compound & symmetry & case & method & result \\
\hline
Lu3PdNi2 & No. 123 & (100) in-plane biaxial strain of -1% & r²SCAN+rVV10 & mean atomic volume 17.9 Å3/atom \\
Sc3CoAg2 & No. 65 & - & PET-OMat-S (machine-learned potential) & frequency of the lowest Γ-point optical mode (negative values denote imaginary frequencies) 54.67 cm⁻¹ \\